DFT (r2SCAN) predicts that Al3InTe4 in Pm-3m has a N(E) within ~0.4 eV of EF of 0.369 states/eV per atom, a maximum zone-centre phonon frequency ω_max of the modelled cell of 148.3 1/cm and an enthalpy of mixing ΔH_mix from the Fm3̄m end members InTe and AlTe of 31.86 meV per atom. PET-OMat-S (machine-learned potential) predicts that orthorhombic Zr₄N in #65 has an E_f of -0.73 eV atom⁻¹.